## Ti2ZrN3 (No. 139)
DFT-LDA results
remark: doubtful: it includes the strain energy of another functional's geometry
formation energy per atom: -2.36 eV/atom

## MnAgGeO4 (No. 180)
PBE+U results
formation energy per atom: -1.60 eV/atom